We ran PBEsol ΔSCF on r2SCAN+rVV10 geometries on a Ga atom (bonded to 3 C, and to O of the surface) of intact adsorbed GaEt3 on hydroxyl-covered monoclinic HfO₂(1̄11) with OH densities of 2.3 nm⁻² (terminal) and 2.3 nm⁻² (bridging) (coverage 0.76 × 10¹⁴ cm⁻²) (remark: not checked against measurements) and found that its core-level Ga 2p3/2 binding-energy shift (relative to Ga bonded to 3 C in gaseous GaEt3) is -1.82 eV.
We ran RPBE//rev-vdW-DF2 on adsorbed RuI on Ru(0001) (remark: the same calculation in rev-vdW-DF2 missed its lab check; a pose with a barely broken bond is lower; some starts fell apart, so it may be short-lived) and found that its formation energy (against Ru(s), HI(g) and H2(g)) is -0.23 eV.
When Mgᵢ in bixbyite yttrium(III) oxide (chemical potentials referenced to the elemental phases) is calculated with r2SCAN with HSE06 band edges (remark: a lower state may be missing; not checked against measurements), the formation energy with Fermi level in mid gap is -0.12 eV and the most stable charge with Fermi level in mid gap is 2 e.
When K_W in 2H-tungsten disulphide (chemical potentials referenced to the elemental phases) is calculated with rev-vdW-DF2 with HSE06 band edges (remark: not converged with the cell's size; not checked against measurements), the formation energy with Fermi level in mid gap is 6.36 eV and the most stable charge with Fermi level in mid gap is -1 e.
We ran r²SCAN on an O atom (bonded to 4 In; 3.69 Å from the defect) at interstitial H (charge -1; as a hydroxyl; nearest metals In at 2.9 Å, In at 2.9 Å, In at 2.9 Å, In at 3.0 Å and In at 3.0 Å) in amorphous In2O3 (remark: such values missed their lab check; a learned potential made the glass; it may ionize in a larger cell; metals trap two of the electrons, and in HSE06 such forms are almost never as stable as charge +1; includes a lasting rearrangement of the glass) and found that its quadrupole coupling C_Q of ¹⁷O is -2.83 MHz and its field-gradient asymmetry η is 0.52.
We ran GGA-PBEsol on Si on Al's site in B2 RuAl (Pm-3m) (remark: not checked against measurements) and found that its change in formation energy at a hydrostatic volume change of -1.5% is -47 meV, its change in formation energy at a hydrostatic volume change of +1.5% is 46 meV, its change in formation energy at -2% biaxial strain in the (001) plane is -56 meV, its change in formation energy at +2% biaxial strain in the (001) plane is 74 meV, its change in formation energy at -1% strain under uniaxial stress along [100] is -10 meV and its change in formation energy at +1% strain under uniaxial stress along [100] is 12 meV.
When Hf(NO3)4 adsorbed on hydroxylated m-ZrO₂(1̄11), bridging OH coverage 4.5 nm⁻² (1.33 nm² surface unit cell, gas-phase pressure of 10 Pa) is calculated with transition-state theory on r2SCAN+rVV10 (remark: not checked against measurements; includes a rearrangement of the surface; the adsorbed molecule has a nearly broken bond), the log10 of the equilibrium fractional coverage by the intact molecule, ignoring reactions (250 °C) is 0.0.
We ran r²SCAN on an O atom (neighbours Ga at 1.80 Å (which has 3 O), Zn at 1.94 Å (4 O), Zn at 1.95 Å (4 O); 2.91 Å from the defect) at an O vacancy holding one H (charge +1; as H on metal; the missing O was bonded to 2 Ga and 1 Zn; nearest metals Ga at 1.7 Å, Ga at 1.8 Å, Zn at 3.4 Å, Ga at 3.9 Å and In at 3.9 Å) in underdense amorphous InGaZnO₄ of density 5.24 g/cm³ (remark: such values missed their lab check; a learned potential made the glass) and found that its quadrupole coupling C_Q of ¹⁷O is -4.97 MHz and its field-gradient asymmetry η is 0.78.